Relaxed structures from a DFT study of Ru on Si's site at the 30° Shockley partial in Si (Fd-3m)

They can include metastable forms and reference structures, such as a clean host or a free molecule. Learned potentials proposed many of the starting structures, and made any amorphous part.

The defect in the dipole's cell (RuSi575), relaxed in r2SCAN:
576
Lattice="20.5541 -18.8822 0.9265 19.5229 18.8822 -0.7957 0 0 15.3992" pbc="T T T"
Si 11.993 9.031 -0.319
Si 27.568 9.824 -0.265
Si 16.5 5.889 -0.151
Si 25.384 6.668 -0.177
Si 25.363 9.018 -0.185
Si 14.233 9.811 -0.202
Si 14.259 12.179 -0.18
Si 16.551 3.532 -0.086
Si 23.228 3.529 -0.074
Si 23.174 5.881 -0.126
Si 18.726 6.667 -0.123
Si 18.707 9.024 -0.137
Si 20.931 9.806 -0.134
Si 20.939 12.163 -0.104
Si 23.159 12.948 -0.131
Si 16.502 12.953 -0.113
Si 23.193 15.305 -0.064
Si 21.02 2.74 -0.048
Si 16.562 15.313 -0.036
Si 18.803 16.107 -0.013
Si 12.38 -0.411 0.14
Si 18.916 -0.398 0.081
Si 14.552 0.39 0.067
Si 21.121 0.386 0.06
Si 25.772 -2.746 0.238
Si 12.423 -2.779 0.266
Si 28.09 -6.657 0.4
Si 10.289 -6.035 0.436
Si 10.284 -3.727 0.437
Si 30.338 -3.424 0.418
Si 30.318 -5.827 0.494
Si 8.048 -6.727 0.556
Si 5.877 -2.773 0.672
Si 32.607 -2.72 0.846
Si 5.952 -0.392 0.85
Si 3.787 0.41 0.942
Si 39.551 -0.407 1.069
Si 37.36 0.398 1.122
Si 4.064 2.765 1.163
Si 6.332 3.531 1.243
Si 32.825 -0.378 1.287
Si 6.377 5.896 1.318
Si 33.116 3.609 1.435
Si 33.134 5.947 1.481
Si 8.627 6.65 1.517
Si 28.701 6.715 1.607
Si 28.688 9.053 1.631
Si 10.875 9.844 1.576
Si 9.186 -0.624 1.717
Si 10.95 2.695 1.68
Si 30.908 2.871 1.651
Si 13.136 5.881 1.68
Si 26.509 5.887 1.732
Si 15.357 9.031 1.737
Si 24.254 9.798 1.75
Si 24.353 2.742 1.85
Si 13.174 3.517 1.762
Si 26.554 3.53 1.777
Si 19.843 5.881 1.811
Si 15.368 6.669 1.758
Si 22.061 6.663 1.8
Si 22.038 9.016 1.788
Si 17.59 9.81 1.785
Si 24.254 12.147 1.776
Si 17.607 12.169 1.815
Si 19.837 12.953 1.831
Si 28.829 -0.379 1.942
Si 24.479 0.388 1.938
Si 17.68 2.744 1.862
Si 19.898 3.526 1.867
Si 19.888 15.31 1.905
Si 22.113 16.107 1.886
Si 15.597 -0.4 2.041
Si 22.274 -0.401 1.976
Si 11.246 0.368 2.037
Si 17.803 0.391 2.003
Si 17.964 -16.115 2.097
Si 20.19 -15.319 2.079
Si 20.183 -3.535 2.11
Si 15.726 -2.754 2.127
Si 22.402 -2.753 2.114
Si 20.24 -12.961 2.151
Si 15.823 -12.157 2.205
Si 22.47 -12.177 2.167
Si 15.823 -9.808 2.229
Si 22.488 -9.818 2.196
Si 18.039 -9.025 2.192
Si 24.72 -9.039 2.242
Si 18.017 -6.672 2.179
Si 24.711 -6.676 2.22
Si 13.571 -5.906 2.242
Si 20.235 -5.889 2.168
Si 13.527 -3.553 2.192
Si 26.904 -3.524 2.212
Si 11.388 -9.066 2.348
Si 26.941 -5.887 2.296
Si 9.169 -2.884 2.328
Si 29.125 -2.702 2.285
Si 30.891 0.611 2.261
Si 29.201 -9.849 2.4
Si 11.376 -6.728 2.371
Si 31.452 -6.652 2.461
Si 6.942 -5.957 2.5
Si 6.961 -3.618 2.547
Si 33.701 -5.903 2.663
Si 7.256 0.366 2.698
Si 33.758 -3.54 2.751
Si 36.022 -2.772 2.825
Si 2.716 -0.406 2.861
Si 0.526 0.399 2.913
Si 36.292 -0.417 3.042
Si 34.127 0.384 3.133
Si 7.477 2.707 3.151
Si 34.201 2.765 3.31
Si 32.028 6.717 3.425
Si 9.748 3.434 3.536
Si 29.793 3.716 3.541
Si 9.753 5.826 3.476
Si 29.789 6.024 3.543
Si 11.992 9.034 3.532
Si 11.987 6.651 3.577
Si 27.583 9.809 3.584
Si 14.318 2.737 3.728
Si 27.654 2.767 3.711
Si 16.495 5.885 3.7
Si 23.184 5.881 3.721
Si 18.721 6.666 3.727
Si 25.396 6.669 3.666
Si 18.706 9.023 3.712
Si 25.37 9.02 3.662
Si 14.231 9.814 3.651
Si 20.931 9.807 3.716
Si 14.253 12.183 3.677
Si 20.945 12.165 3.745
Si 16.495 12.955 3.743
Si 23.167 12.951 3.717
Si 27.698 0.401 3.838
Si 21.029 2.741 3.8
Si 16.544 3.527 3.767
Si 23.237 3.527 3.773
Si 16.551 15.314 3.826
Si 23.214 15.309 3.782
Si 18.79 16.107 3.845
Si 18.957 -0.396 3.919
Si 25.527 -0.4 3.912
Si 14.439 0.387 3.949
Si 21.161 0.388 3.897
Si 21.275 -16.115 3.997
Si 16.884 -15.313 4.046
Si 23.518 -15.321 4.022
Si 19.059 -2.75 4.025
Si 12.226 -0.429 4.047
Si 16.918 -12.957 4.112
Si 23.576 -12.961 4.095
Si 19.138 -12.171 4.085
Si 19.146 -9.815 4.114
Si 21.37 -9.032 4.117
Si 21.351 -6.676 4.102
Si 16.904 -5.892 4.104
Si 23.577 -5.897 4.129
Si 16.85 -3.539 4.051
Si 23.527 -3.541 4.063
Si 12.416 -2.775 4.123
Si 25.748 -2.747 4.1
Si 25.818 -12.186 4.161
Si 12.509 -9.834 4.244
Si 25.844 -9.819 4.182
Si 14.714 -9.029 4.164
Si 14.694 -6.68 4.155
Si 28.091 -6.658 4.248
Si 28.084 -9.038 4.298
Si 10.245 -5.915 4.293
Si 30.33 -5.838 4.347
Si 10.225 -3.554 4.3
Si 30.348 -3.452 4.285
Si 8.046 -6.726 4.407
Si 5.918 -2.792 4.515
Si 6.131 -0.43 4.637
Si 32.63 -2.733 4.663
Si 3.923 0.392 4.746
Si 30.935 0.611 4.716
Si 32.987 -0.402 5.029
Si 39.493 -0.407 4.959
Si 37.301 0.397 5.025
Si 4.083 2.756 5.003
Si 6.346 3.52 5.077
Si 6.385 5.889 5.16
Si 33.134 3.613 5.255
Si 33.141 5.95 5.325
Si 30.933 2.864 5.372
Si 8.631 6.647 5.362
Si 10.874 9.845 5.429
Si 10.922 2.681 5.545
Si 13.126 5.871 5.533
Si 28.698 6.721 5.506
Si 28.689 9.058 5.505
Si 13.158 3.503 5.615
Si 26.542 3.548 5.634
Si 26.5 5.9 5.592
Si 15.361 6.662 5.609
Si 22.063 6.663 5.645
Si 15.355 9.026 5.587
Si 22.038 9.016 5.636
Si 17.589 9.806 5.634
Si 24.254 9.795 5.598
Si 24.25 12.144 5.629
Si 28.987 -0.357 5.691
Si 17.686 2.745 5.708
Si 24.346 2.745 5.708
Si 19.902 3.527 5.713
Si 19.846 5.882 5.657
Si 17.609 12.165 5.663
Si 19.84 12.952 5.678
Si 19.893 15.309 5.75
Si 22.122 16.107 5.727
Si 15.633 -0.4 5.846
Si 17.829 0.393 5.824
Si 24.444 0.391 5.831
Si 20.183 -15.318 5.937
Si 22.248 -0.402 5.855
Si 17.955 -16.115 5.957
Si 20.236 -12.96 6.004
Si 22.466 -12.173 6.02
Si 22.487 -9.813 6.047
Si 18.039 -9.025 6.043
Si 18.015 -6.672 6.033
Si 20.232 -5.891 6.021
Si 13.535 -3.556 6.04
Si 20.175 -3.536 5.963
Si 15.732 -2.754 5.969
Si 22.391 -2.754 5.967
Si 11.089 0.349 5.987
Si 15.827 -12.154 6.05
Si 15.824 -9.806 6.08
Si 24.721 -9.033 6.094
Si 24.715 -6.669 6.069
Si 13.577 -5.908 6.085
Si 26.95 -5.878 6.144
Si 26.917 -3.511 6.06
Si 29.151 -2.688 6.131
Si 29.201 -9.852 6.249
Si 11.389 -9.067 6.174
Si 11.38 -6.731 6.172
Si 31.445 -6.654 6.317
Si 9.144 -2.874 6.306
Si 6.937 -5.96 6.355
Si 6.943 -3.623 6.426
Si 33.69 -5.897 6.521
Si 33.729 -3.53 6.61
Si 35.992 -2.764 6.682
Si 2.778 -0.405 6.659
Si 0.585 0.398 6.724
Si 7.09 0.394 6.652
Si 36.154 -0.4 6.935
Si 9.141 -0.621 6.961
Si 33.947 0.421 7.043
Si 7.448 2.725 7.021
Si 34.159 2.783 7.167
Si 9.745 5.831 7.33
Si 32.031 6.717 7.272
Si 9.732 3.442 7.392
Si 29.852 3.545 7.377
Si 29.832 5.906 7.385
Si 11.983 6.652 7.429
Si 11.991 9.033 7.382
Si 27.568 9.824 7.434
Si 16.5 5.889 7.549
Si 25.383 6.672 7.521
Si 25.363 9.02 7.514
Si 14.231 9.813 7.499
Si 14.254 12.181 7.523
Si 27.847 0.423 7.628
Si 14.331 2.737 7.574
Si 27.661 2.768 7.551
Si 16.551 3.532 7.614
Si 23.227 3.531 7.625
Si 23.173 5.883 7.573
Si 18.726 6.667 7.576
Si 18.707 9.024 7.563
Si 20.931 9.806 7.566
Si 20.939 12.163 7.596
Si 23.159 12.947 7.569
Si 16.497 12.955 7.588
Si 23.194 15.304 7.637
Si 25.637 -0.394 7.73
Si 21.02 2.741 7.652
Si 16.549 15.314 7.667
Si 18.795 16.107 7.689
Si 21.289 -16.115 7.841
Si 12.38 -0.411 7.84
Si 18.916 -0.398 7.781
Si 14.552 0.39 7.766
Si 21.121 0.387 7.76
Si 16.862 -15.318 7.901
Si 23.53 -15.323 7.862
Si 23.581 -12.964 7.939
Si 19.131 -12.173 7.937
Si 16.841 -3.537 7.904
Si 23.53 -3.535 7.91
Si 19.05 -2.75 7.877
Si 25.755 -2.745 7.946
Si 16.909 -12.96 7.963
Si 25.824 -12.193 8.005
Si 19.146 -9.816 7.964
Si 25.845 -9.823 8.029
Si 14.708 -9.032 8.015
Si 21.37 -9.032 7.968
Si 14.683 -6.682 8.008
Si 21.356 -6.674 7.951
Si 16.894 -5.891 7.957
Si 23.582 -5.893 7.979
Si 12.423 -2.778 7.965
Si 12.495 -9.819 8.095
Si 28.084 -9.04 8.147
Si 28.087 -6.659 8.101
Si 10.289 -6.035 8.135
Si 10.285 -3.726 8.136
Si 30.327 -3.442 8.147
Si 30.321 -5.833 8.204
Si 8.049 -6.726 8.255
Si 5.878 -2.774 8.372
Si 32.595 -2.716 8.535
Si 5.952 -0.392 8.55
Si 3.787 0.409 8.642
Si 39.55 -0.408 8.77
Si 37.358 0.396 8.823
Si 4.064 2.764 8.863
Si 6.332 3.531 8.943
Si 32.822 -0.375 8.979
Si 6.377 5.895 9.018
Si 33.116 3.609 9.133
Si 33.134 5.947 9.179
Si 8.626 6.648 9.217
Si 30.907 2.873 9.349
Si 28.702 6.718 9.307
Si 28.689 9.056 9.331
Si 10.873 9.844 9.28
Si 9.186 -0.624 9.417
Si 10.95 2.695 9.38
Si 13.136 5.881 9.379
Si 26.505 5.899 9.434
Si 15.357 9.031 9.437
Si 24.351 2.747 9.55
Si 13.174 3.517 9.461
Si 26.548 3.547 9.48
Si 19.843 5.881 9.51
Si 15.367 6.669 9.458
Si 22.061 6.664 9.5
Si 22.038 9.017 9.488
Si 17.589 9.81 9.484
Si 24.255 9.798 9.45
Si 24.255 12.147 9.476
Si 17.606 12.17 9.515
Si 19.836 12.953 9.53
Si 28.827 -0.372 9.636
Si 24.482 0.394 9.638
Si 17.68 2.744 9.562
Si 19.898 3.526 9.567
Si 19.885 15.31 9.604
Si 22.111 16.106 9.585
Si 15.597 -0.399 9.741
Si 22.276 -0.399 9.677
Si 11.246 0.368 9.736
Si 17.802 0.391 9.703
Si 17.964 -16.116 9.797
Si 20.189 -15.32 9.779
Si 20.179 -3.534 9.811
Si 15.726 -2.753 9.827
Si 22.397 -2.751 9.814
Si 20.239 -12.962 9.851
Si 15.823 -12.157 9.904
Si 22.469 -12.178 9.867
Si 15.823 -9.808 9.929
Si 22.486 -9.819 9.896
Si 18.039 -9.025 9.892
Si 24.719 -9.04 9.943
Si 18.017 -6.672 9.879
Si 24.709 -6.678 9.92
Si 13.571 -5.905 9.942
Si 20.235 -5.889 9.868
Si 13.528 -3.552 9.892
Si 26.893 -3.529 9.912
Si 11.389 -9.065 10.048
Si 26.94 -5.891 9.999
Si 9.17 -2.884 10.028
Si 29.104 -2.696 9.995
Si 30.892 0.612 9.954
Si 29.2 -9.851 10.101
Si 11.376 -6.727 10.071
Si 31.445 -6.654 10.165
Si 6.943 -5.957 10.2
Si 6.962 -3.618 10.247
Si 33.693 -5.902 10.367
Si 7.256 0.366 10.398
Si 33.72 -3.538 10.456
Si 35.998 -2.772 10.529
Si 2.716 -0.406 10.56
Si 0.525 0.399 10.614
Si 36.286 -0.419 10.742
Si 34.121 0.383 10.832
Si 7.477 2.707 10.851
Si 34.2 2.764 11.008
Si 32.029 6.717 11.124
Si 9.748 3.434 11.236
Si 29.794 3.717 11.241
Si 9.753 5.826 11.176
Si 29.789 6.026 11.243
Si 11.992 9.032 11.232
Si 11.988 6.65 11.277
Si 27.583 9.809 11.284
Si 14.318 2.737 11.428
Si 27.653 2.778 11.407
Si 16.495 5.884 11.399
Si 23.183 5.882 11.422
Si 18.721 6.666 11.427
Si 25.395 6.672 11.371
Si 18.706 9.023 11.411
Si 25.369 9.022 11.364
Si 14.23 9.815 11.35
Si 20.931 9.807 11.415
Si 14.251 12.185 11.377
Si 20.945 12.165 11.443
Si 16.494 12.955 11.443
Si 23.168 12.95 11.417
Si 27.704 0.412 11.536
Si 21.028 2.742 11.5
Si 16.544 3.526 11.466
Si 23.236 3.528 11.474
Si 16.543 15.315 11.523
Si 23.215 15.308 11.48
Si 18.785 16.107 11.542
Si 18.957 -0.395 11.618
Si 25.532 -0.397 11.612
Si 14.439 0.387 11.648
Si 21.161 0.389 11.598
Si 21.275 -16.115 11.697
Si 16.883 -15.314 11.745
Si 23.517 -15.321 11.722
Si 19.058 -2.749 11.726
Si 12.226 -0.428 11.746
Si 16.918 -12.957 11.811
Si 23.575 -12.962 11.795
Si 19.138 -12.171 11.785
Si 19.147 -9.814 11.814
Si 21.371 -9.031 11.817
Si 21.353 -6.674 11.802
Si 16.904 -5.891 11.804
Si 23.58 -5.895 11.83
Si 16.85 -3.539 11.752
Si 23.525 -3.539 11.764
Si 12.416 -2.774 11.823
Si 25.749 -2.741 11.799
Si 25.817 -12.188 11.861
Si 12.51 -9.834 11.944
Si 25.843 -9.821 11.882
Si 14.714 -9.028 11.864
Si 14.694 -6.679 11.855
Si 28.089 -6.664 11.95
Si 28.082 -9.042 11.997
Si 10.245 -5.915 11.993
Si 10.225 -3.554 12
Si 30.29 -3.438 12.028
Si 8.046 -6.726 12.107
Si 30.32 -5.84 12.057
Si 5.918 -2.792 12.214
Si 6.131 -0.43 12.337
Si 32.609 -2.72 12.394
Si 3.924 0.392 12.445
Si 30.932 0.607 12.408
Si 32.984 -0.395 12.732
Si 39.491 -0.407 12.659
Si 37.298 0.397 12.725
Si 4.083 2.756 12.702
Si 6.346 3.52 12.777
Si 6.386 5.889 12.859
Si 33.133 3.608 12.954
Si 33.139 5.947 13.025
Si 30.93 2.86 13.072
Si 8.631 6.648 13.062
Si 10.875 9.844 13.129
Si 10.922 2.681 13.245
Si 13.127 5.87 13.233
Si 28.698 6.72 13.206
Si 28.688 9.057 13.205
Si 13.158 3.502 13.315
Si 26.544 3.541 13.337
Si 26.502 5.895 13.294
Si 15.361 6.661 13.308
Si 22.063 6.663 13.346
Si 15.355 9.025 13.285
Si 22.038 9.016 13.336
Si 17.589 9.805 13.333
Si 24.254 9.796 13.299
Si 24.25 12.145 13.33
Si 28.995 -0.424 13.375
Si 17.685 2.745 13.408
Si 24.345 2.743 13.408
Si 19.901 3.527 13.413
Si 19.846 5.882 13.357
Si 17.611 12.165 13.361
Si 19.841 12.952 13.377
Si 19.894 15.31 13.445
Si 22.122 16.107 13.425
Si 15.632 -0.4 13.546
Si 17.829 0.393 13.523
Si 24.445 0.39 13.531
Si 20.182 -15.317 13.636
Si 22.249 -0.401 13.553
Si 17.954 -16.115 13.656
Si 20.237 -12.959 13.703
Si 15.826 -12.156 13.75
Si 22.467 -12.171 13.72
Si 22.49 -9.81 13.746
Si 18.039 -9.025 13.743
Si 18.015 -6.672 13.732
Si 20.232 -5.89 13.721
Si 13.534 -3.556 13.74
Si 20.177 -3.536 13.664
Si 26.974 -3.485 13.749
Si 15.732 -2.754 13.669
Si 22.393 -2.753 13.67
Si 11.089 0.349 13.687
Si 15.823 -9.807 13.779
Si 24.725 -9.028 13.794
Si 24.722 -6.662 13.769
Si 13.576 -5.909 13.785
Si 26.964 -5.866 13.844
Ru 29.168 -2.694 13.847
Si 29.202 -9.851 13.949
Si 11.388 -9.068 13.874
Si 11.379 -6.732 13.872
Si 31.445 -6.656 14.017
Si 9.143 -2.874 14.006
Si 6.936 -5.96 14.055
Si 6.943 -3.622 14.125
Si 33.69 -5.896 14.221
Si 33.732 -3.528 14.315
Si 35.994 -2.764 14.385
Si 2.778 -0.405 14.357
Si 0.585 0.399 14.423
Si 7.091 0.394 14.351
Si 36.151 -0.399 14.636
Si 9.141 -0.621 14.661
Si 33.943 0.424 14.747
Si 7.448 2.725 14.721
Si 34.159 2.785 14.868
Si 9.746 5.831 15.03
Si 32.029 6.713 14.972
Si 9.732 3.443 15.092
Si 29.851 3.537 15.077
Si 29.83 5.9 15.086
Si 11.984 6.651 15.128
Si 27.668 2.739 15.245
Si 27.851 0.377 15.321
Si 14.331 2.737 15.274
Si 25.632 -0.398 15.431
Si 21.289 -16.115 15.54
Si 16.862 -15.316 15.6
Si 23.529 -15.323 15.561
Si 23.582 -12.963 15.638
Si 19.132 -12.173 15.636
Si 16.842 -3.537 15.604
Si 23.54 -3.536 15.607
Si 19.05 -2.751 15.578
Si 16.909 -12.959 15.663
Si 25.824 -12.191 15.704
Si 19.147 -9.815 15.663
Si 25.847 -9.822 15.728
Si 14.707 -9.034 15.715
Si 21.371 -9.031 15.668
Si 14.683 -6.684 15.708
Si 21.357 -6.673 15.65
Si 16.894 -5.891 15.656
Si 23.585 -5.892 15.678
Si 12.494 -9.822 15.794
Si 28.085 -9.037 15.846
